{"compound": "GaAs", "space_group": "F-43m", "system": "ordered alloy with Te substituting for 1 of 8 As atoms, charge-neutral Ga8As7Te cell with F-43m symmetry, under [111] uniaxial tensile stress, remaining stresses zero", "method": "r2SCAN", "distance between the Ga-Te neighbours that the load stretches most (at 12.5% tensile strain) [Å]": 3.002, "distance between the Ga-Te neighbours that the load stretches most (at 15% tensile strain) [Å]": 3.176, "distance between the Ga-Te neighbours that the load stretches most (at 16.2% tensile strain) [Å]": 3.286, "distance between the Ga-Te neighbours that the load stretches most (at 17.5% tensile strain) [Å]": 3.480}